First-principles data

Crystal, System, Functional, Nearest-neighbor Cu-Ru distance (shortest) [Å], net Bader charge of the Cu solute atom [e], "Increase in normal expansion over the pure, solute-free grain boundary [Å]"
Cu at the Σ7 (21-30)[0001] symmetric tilt grain boundary in hcp Ru, "substituting for Ru, 1.64 solute atoms per nm²", DFT (r2SCAN), 2.39, 0.01, -0.08